DFT results

crystal	space group	system	theory	result
(0 0 1) triclinic As5 B1 Ge10 Ir4 Ni12 surface	P1	without spin polarization	r2SCAN	surface energy 1.08 J/m²
rhombohedral As1 Cd1 In1 Te1	R3m	neutral vacancy on the In sublattice, in the indium-rich limit	r2SCAN+rVV10	formation energy 3.92 eV
hexagonal Al1 N2 Ta1	P6_3/mmc	neutral vacancy on the N sublattice, in the nitrogen-rich limit	r2SCAN	formation energy 5.06 eV
monoclinic Cs16 O29 W7	Pm	-	r2SCAN	bulk modulus 19 GPa